Computed values

With r2SCAN+rVV10, we obtain for CsHoZnSe3 (space group Cmcm) (at 600 K) a 50% quantile of the κ_L-weighted phonon frequency distribution of 39 cm-1 and a 90% quantile of the κ_L-weighted phonon frequency distribution of 105 cm-1.
In the lab, ZrB2 (P6/mmm) shows a linear thermal expansion coefficient of 5.9 10⁻⁶/K (300 to 1300 K). With DFT-r2SCAN, we obtain for AlB2-type ZrB2 an orientation-averaged linear expansion coefficient α(300 K) of 5.0 ppm/K, an average linear CTE (300–1000 K) of 6.7 ppm/K, a mean linear CTE at room temperature (full QHA) of 5.1 ppm/K, a mean Gruneisen coefficient γ(300 K) of 1.37, a thermal pressure coefficient at room temperature of 3.6 MPa/K and a relative volume increase due to zero-point motion of 0.78 % of volume.
With DFT-r2SCAN, we obtain for ordered Mg0.25Zn0.75Se (space group I-42m) a frequency of the highest polar LO mode of 315 cm-1.
With DFT-r2SCAN, we obtain for Ca3Pd2 (space group R-3) a median phonon energy weighted by contribution to the resistivity at 77 K of 8.9 meV.
Calculations on electrons in the conduction band of Lu2Ta2O7 (space group Fd-3m) with r2SCAN+SOC (remark: The undoped crystal's own electrons and holes change the coefficient by 10 μV/K or more up to 10²¹ per cm³ at 300 K, up to 10²¹ at 600 K and up to 10²¹ at 900 K, and the second set's often at heavier doping and lower temperature too. Those values, of which some even have their sign reversed, hang on the overlap, and on giving electrons and holes the same relaxation time. r2SCAN can close a real gap. HSE06 gives these bands no gap) yield a S (600 K, doping 1e+18 cm⁻³) of 10 uV/K, a S (600 K, doping 1e+19 cm⁻³) of 9 uV/K, a S (600 K, doping 1e+20 cm⁻³) of 5 uV/K and a S (600 K, doping 1e+21 cm⁻³) of -32 uV/K.
With DFT-r2SCAN, we obtain for LaCuAl3 (space group I4mm) a F_vib(50 K) of 37 meV/atom, a F_vib(100 K) of 35 meV/atom, a F_vib(200 K) of 19 meV/atom, a F_vib(298 K) of -6 meV/atom, a F_vib(600 K) of -126 meV/atom and a F_vib(1000 K) of -345 meV/atom.
With r2SCAN and r2SCAN+rVV10, we obtain for BiS2 (space group P21) a static relative permittivity of 50.
With DFT-r2SCAN, we obtain for Mg4P6N12Se (space group I-43m) a high-frequency dielectric constant ε_∞ of 3.75, an ionic dielectric constant of 3.74, a RI of 1.94, a linear birefringence of 0.000, a below-bandgap Fresnel reflectance of 0.102 and an electronic polarizability α_e of 33.0 Å³ per formula unit.
With DFT-r2SCAN, we obtain for Bi 4f core-level photoemission in BiCuOSe (space group P4/nmm) (reference: bismuth, in space group 166) a BE relative to the VBM of 158.68 eV, a core-level shift of 1.68 eV, an initial-state shift of 1.12 eV and a screening contribution to ΔE_B of 0.56 eV.
With r2SCAN+U, we obtain for BaCrF5 (space group P212121) (T/K = 600) a lattice contribution to the thermal conductivity parallel to a of 0.87 W/(m·K), a κ_L,b of 0.85 W/(m·K) and a κ_lat (c axis) of 0.97 W/(m·K).
With r2SCAN+SOC, we obtain for electrons in the conduction band of Mg2Nb2O7 (space group C2/m) a S (900 K, doping 1e+18 cm⁻³) of -754 uV/K, a S (900 K, doping 1e+19 cm⁻³) of -556 uV/K, a S (900 K, doping 1e+20 cm⁻³) of -359 uV/K and a S (900 K, doping 1e+21 cm⁻³) of -170 uV/K.
With r2SCAN+rVV10, we obtain for ZnC4N6 (space group Pnma) a dω_max/dP of 8.8 cm-1/GPa, a mode Grüneisen parameter γ of the highest optical phonon of 0.06, a lowest mode gamma of vibrations at 50 cm-1 or higher of -3.7 and an incompressibility of 15 GPa.
Calculations on holes in AcOCl (space group P4/nmm) with HSE06+SOC yield a S (300 K, doping 1e+18 cm⁻³) of 779 uV/K, a S (300 K, doping 1e+19 cm⁻³) of 581 uV/K, a S (300 K, doping 1e+20 cm⁻³) of 388 uV/K and a S (300 K, doping 1e+21 cm⁻³) of 206 uV/K.
Calculations on Cs4Sb2O5 (space group Cm) with r2SCAN and r2SCAN+rVV10 yield a frequency of the highest polar LO mode of 727 cm-1.
With r2SCAN+rVV10, we obtain for Ge2SiSe6 (space group C2/c) (remark: without LO-TO splitting) a highest phonon wavenumber at q = 0 (without LO–TO splitting) of 472 cm-1.
With HSE06+SOC, we obtain for electrons in Ba3V2O8 (space group R-3m) a S (300 K, doping 1e+18 cm⁻³) of -676 uV/K, a S (300 K, doping 1e+19 cm⁻³) of -478 uV/K, a S (300 K, doping 1e+20 cm⁻³) of -283 uV/K and a S (300 K, doping 1e+21 cm⁻³) of -108 uV/K.